Calculated properties

formula & space group & case & method & remark & result \\
\hline
Mg$_4$Na$_4$P$_3$Sb & #8 & - & BLYP & doubtful & harmonic mean of the directional hole effective masses 0.291 m0 \\
Ge2SSe & P21/m & - & mBJ & doubtful & harmonic mean of the directional hole effective masses 0.621 m0 \\
YScAl2N4 & Pmmm & - & PBEsol & - & harmonic mean of the directional hole effective masses 0.302 m0; frequency of the highest optical mode at Γ in the computed cell 719.1 1/cm \\
Al$_3$AsInP$_2$Sb & #6 & - & PBEsol & - & harmonic mean of the directional hole effective masses 0.213 m0; frequency of the highest optical mode at Γ in the computed cell 416.8 1/cm; E$_{mix}$ (ref. In$_4$P$_2$AsSb and Al$_4$P$_2$AsSb, both Pm) 8.131 meV atom⁻¹ \\
ordered Sc$_{0.8}$In$_{0.2}$N & #71 & - & PBEsol & - & harmonic mean of the directional hole effective masses 0.459 m0; arithmetic mean of the Voigt and Reuss shear moduli 141.8 GPa; Young's modulus (Voigt–Reuss–Hill average) 346.0 GPa; Poisson's ratio from the Hill-averaged bulk and shear moduli 0.220; longitudinal wave velocity of the polycrystalline aggregate 8.650 km/s \\
InNa$_5$S$_2$Se$_2$ & #4 & - & PBEsol & - & harmonic mean of the directional hole effective masses 0.559 m0; E$_{mix}$ (ref. Na$_5$InS$_4$ and Na$_5$InSe$_4$, both P21/m) 1.739 meV atom⁻¹ \\
Al$_3$Ga$_2$In$_3$P$_8$ & #8 & - & PBEsol & - & harmonic mean of the directional hole effective masses 0.246 m0 \\
3R-gallium selenide & - & 2D form, 1L & r2SCAN+D3(BJ) & - & harmonic mean of the directional hole effective masses 2.926 m0 \\
CGeMgS & #25 & - & PBEsol & doubtful & harmonic mean of the directional hole effective masses 0.771 m0 \\
Nb$_2$O$_8$ScY & #3 & - & PBEsol & - & harmonic mean of the directional hole effective masses 2.401 m0 \\
Mg3Cd3S3Te2Se & P31m & - & LDA & - & harmonic mean of the directional hole effective masses 0.428 m0; frequency of the highest optical mode at Γ in the computed cell 353.5 1/cm \\
InSbSe$_3$ & #160 & - & LDA (VWN) & - & harmonic mean of the directional hole effective masses 0.347 m0 \\